DFT results

According to r²SCAN, Ba3Mg2In9 [Immm] has a DOS at the Fermi level of 0.43 per eV per atom.

According to r²SCAN, Y3PO3 [C2/m] has a me* of 1.90 mₑ.

According to r²SCAN, Fr2TaPo3O12 [R-3m] has a R at λ = 450 nm of 18 %, a R at λ = 550 nm of 16 %, a R at λ = 633 nm of 16 % and a R at λ = 650 nm of 17 %.

According to r2SCAN+rVV10, C8H20AuClN4O2 [C2/c] has a cell volume per atom of 9 Å3/atom.

At the r²SCAN level, La3Rh2In4 [P-6] shows a B0 of 77 GPa.

At the r2SCAN+rVV10 level, K3Lu2As3 [P21/m] shows a ΔEf of -1.0 eV per atom.

At the r2SCAN+rVV10 level, TlY2CuSe4 [Cmcm] shows an electric field gradient Vzz at Tl of 6.68 ×10²¹ V/m², a Tl-site field-gradient asymmetry parameter of 0.21, an electric field gradient Vzz at Y of 0.63 ×10²¹ V/m², an Y-site field-gradient asymmetry parameter of 0.26, an electric field gradient Vzz at Cu of 2.33 ×10²¹ V/m² and a Cu-site field-gradient asymmetry parameter of 0.94.

According to r2SCAN+U+rVV10, Rb2FeCl4 [I4/mmm] has an avg. spin mag. moment per Fe (own + induced) of 4 μ_B.

At the r²SCAN level, HoCu4Au [F-43m] shows an unscreened plasma frequency of 3.59 eV, a root-mean-square Fermi velocity of 3.64 ×10⁵ m/s and a ρ·λ of 16.6 ×10⁻¹⁶ Ω m².

At the r2SCAN+rVV10 level, NaGdTeS [R3m] shows a Gd 5d electron count per atom (filled states) of 1.8, a Gd 4f electron count per atom (filled states) of 7.1, a barycentre of the filled part of the Gd 4f band referenced to the valence band edge Ev of -4.98 eV, a Te 5s electron count per atom (filled states) of 1.7, a barycentre of the filled part of the Te 5s band referenced to the valence band edge Ev of -10.14 eV and a Te 5p electron count per atom (filled states) of 4.8.

At the r2SCAN+rVV10 level, AgNb4S8 [R3m] shows a theoretical bandgap of 0.0 eV.

At the r²SCAN level, Y6CoIr [Pmc21] shows an Y 4d electron count per atom (filled states) of 2.0, a mean energy of the filled yttrium 4d states measured from the Fermi level of -1.51 eV, a Co 3d electron count per atom (filled states) of 7.9, a mean energy of the filled cobalt 3d states measured from the Fermi level of -1.72 eV, an Ir 5d electron count per atom (filled states) of 8.1 and a mean energy of the filled iridium 5d states measured from the Fermi level of -2.85 eV.

At the r²SCAN level, strontium nitride hydride (Sr2NH) [R-3m] shows an absolute value of the nuclear quadrupole coupling constant of nitrogen of 0.648 MHz, a position of the highest-frequency peak in the nitrogen NQR spectrum of 0.486 MHz, an electric field gradient Vzz at H of 0.026 ×10²¹ V/m², a H-site field-gradient asymmetry parameter of 0.00, an absolute value of the nuclear quadrupole coupling constant of hydrogen of 0.0018 MHz and a position of the highest-frequency peak in the hydrogen NQR spectrum of 0.0013 MHz.

According to r²SCAN, Zr6BBi2 [P-62m] has an unscreened plasma frequency of 1.88 eV, a root-mean-square Fermi velocity of 2.90 ×10⁵ m/s, a ρ·λ of 44.0 ×10⁻¹⁶ Ω m², a lowest free-carrier plasma energy of 1.15 eV, a highest plasma frequency ωp in any direction of 2.82 eV and a figure of merit ρλ along the optimal transport axis of 19.6 ×10⁻¹⁶ Ω m².

At the r²SCAN level, ScIr3Al2 [P4/mmm] shows a nearest-neighbour Ir–Al distance of 2.59 angstrom and a nearest-neighbour Sc–Ir distance of 2.76 angstrom.

According to r²SCAN, scheelite lutetium niobate [I41/a] has an electron eff. mass (ab plane) of 2.3 mₑ and an electron m* (∥ c) of 10 mₑ.

At the r²SCAN level, Hf2NiPdCu2Ga2 [P-4m2] shows an electric field gradient Vzz at Hf of -2.41 ×10²¹ V/m², a Hf-site field-gradient asymmetry parameter of 0.92, an absolute value of the nuclear quadrupole coupling constant of hafnium of 197 MHz, a position of the highest-frequency peak in the hafnium NQR spectrum of 38.3 MHz, an electric field gradient Vzz at Ni of 0.24 ×10²¹ V/m² and a Ni-site field-gradient asymmetry parameter of 0.00.

According to r2SCAN+U, RbK2Ni2F7 [I4/mmm] has a net spin moment of 0.0 μ_B/atom.

At the r²SCAN level, Ba3Ta4O12 [Im-3m] shows an unscreened plasma frequency of 3.67 eV, a root-mean-square Fermi velocity of 6.18 ×10⁵ m/s and a ρ·λ of 22.8 ×10⁻¹⁶ Ω m².

At the r²SCAN level, Y2Ir4InSi3 [P-4m2] shows a nearest-neighbour Ir–Si distance of 2.32 angstrom, a nearest-neighbour Ir–In distance of 2.59 angstrom and a nearest-neighbour Y–Ir distance of 3.11 angstrom.

According to r2SCAN+rVV10, K2MnTe2 [Ibam] has a max. atomic-sphere spin moment ms of 4.28 μ_B.

At the r2SCAN+rVV10 level, Cs2NiSb2 [Cmcm] shows a cell volume per atom of 36 Å3/atom.

At the r²SCAN level, ScW [P4/nmm] shows a ΔEf of 0.1 eV per atom.

According to r2SCAN shifted to the HSE06 gap, BaVO2(AsO4) [P21/c] has a photon energy hν at the 1 per micron onset of direct absorption of 4.32 eV, a theoretical optical absorption onset relative to Eg of 0.04 eV, a photon energy hν at the 10 per micron onset of direct absorption of 4.64 eV, an optical absorption coefficient for vertical transitions at a wavelength of 589 nm of 0.00 per μm and an ideal solar cell efficiency η (thickness L = 0.5 μm, direct absorption) of 0.0 %.

According to r2SCAN+rVV10, RbSnICl2 [P21/m] has a mh* along a of 0.19 mₑ, a hole effective mass along b of 10 mₑ and a hole effective mass mh* normal to the (001) plane of 34 mₑ.

At the r²SCAN level, TaV5W4 [P4/mmm] shows an optical dielectric constant (real part, 633 nm) of 2.1 and an absorptive part ε2 of the complex permittivity for 633 nm light of 23.

According to r2SCAN+rVV10, Ce2CI2 [R-3m] has a net spin moment of 0.4 μ_B/atom.

At the r²SCAN level, Nb6PtGe [Pm-3] shows an absorptive part of the interband relative permittivity at 0.5 eV of 113, an absorptive part of the interband relative permittivity at 0.75 eV of 52, an absorptive part of the interband relative permittivity at 1 eV of 56, an absorptive part of the interband relative permittivity at 1.25 eV of 62, an absorptive part of the interband relative permittivity at 1.5 eV of 48 and an absorptive part of the interband relative permittivity at 2 eV of 36.

According to r²SCAN, Mg3IrGa3Ge2 [P-62m] has an absorptive part of the interband relative permittivity at 0.5 eV of 6.4, an absorptive part of the interband relative permittivity at 0.75 eV of 5.9, an absorptive part of the interband relative permittivity at 1 eV of 17, an absorptive part of the interband relative permittivity at 1.25 eV of 20, an absorptive part of the interband relative permittivity at 1.5 eV of 23 and an absorptive part of the interband relative permittivity at 2 eV of 21.

At the r²SCAN level, Ba3Gd2O7 [I4/mmm] shows an electric field gradient Vzz at Gd of 7.60 ×10²¹ V/m², a Gd-site field-gradient asymmetry parameter of 0.00, an absolute value of the nuclear quadrupole coupling constant of gadolinium of 234 MHz and a position of the highest-frequency peak in the gadolinium NQR spectrum of 117 MHz.

According to r²SCAN, U3ZrC4 [P2/c] has a theoretical bandgap of 0.0 eV.

According to r²SCAN, CsCl-type thorium monoarsenide has a mean energy of the filled arsenic 4p states measured from the Fermi level of -2.75 eV.